{"formula": "SrAgZn", "sg": "P-6m2", "xc": "DFT-r2SCAN", "Ag 4d PDOS per atom integrated over occupied states": 9.9, "centroid of the occupied Ag 4d PDOS (EF = 0) [eV]": -5.11, "Zn 3d PDOS per atom integrated over occupied states": 10, "centroid of the occupied Zn 3d PDOS (EF = 0) [eV]": -7.49}
{"formula": "orthorhombic Rh3V13", "sg": "Amm2", "xc": "DFT-r2SCAN", "V 3d PDOS per atom integrated over occupied states": 4.0, "centroid of the occupied V 3d PDOS (EF = 0) [eV]": -1.66, "Rh 4d PDOS per atom integrated over occupied states": 8.2, "centroid of the occupied Rh 4d PDOS (EF = 0) [eV]": -3.69}